CuZn2Pt in #65; HSE; density of states within about 0.2 eV of the Fermi level: 0.271 states/eV per atom; mean Fermi velocity: 9.511 10⁵ m/s; shear modulus (Hill average): 49.64 GPa; Young's modulus (Hill average): 133.9 GPa; Poisson's ratio (Hill average): 0.348; longitudinal speed of sound in a polycrystal: 4.271 km/s
Al2ScYN4 in #12, +4.5% biaxial (001) strain at constant perpendicular cell length; r²SCAN; calculated band gap: 1.36 eV
RbKIn2PbSn in Imm2; MACE-MPA-0 (machine-learned potential); bulk modulus: 14 GPa
Sr3Ba3AsP2Br3 in #8; r²SCAN; mean electronic relative permittivity: 5.059; long-wavelength refractive index (mean over directions): 2.249
InAlPAs in R3m, +1% biaxial strain in the (0001) plane; PBEsol+D3(BJ); volume: 23.8 Å³/atom
BiSbSe2Te in #11, pressure: 3 GPa; rVV10; lowest optical phonon at the zone centre (negative if imaginary): 39.35 cm⁻¹
Ca4Sn2SeS7 in Pm; r²SCAN+SOC; formation energy: -1.60 eV/atom
FeW in #65; HSE (remark: without LO-TO splitting); highest zone-center phonon frequency: 287 cm-1